First-principles data

Formula  Case  Method  Remark  Stable charge with the Fermi level at the VBM of amorphous Al2O3 [e]  Stable charge with the Fermi level at the CBM of amorphous Al2O3 [e]
oxygen vacancy near the a-Al2O3/a-SiO2 interface  layer: amorphous SiO2, distance from interface 1: 5.9 Å, bonded atoms: 2 Si  HSE  one site in one model; shallow levels aren't counted  2  0.00